Within DFT (LDA), a two-dimensional (2D) nanosheet of ZrSeTe is found to have a WF of 5.28 eV.

Within MACE-MPA-0 (machine-learned potential), Mg6S2Se3Te (space group P3m1, no. 156) is found to have a volume per atom of 26.9 A^3/atom.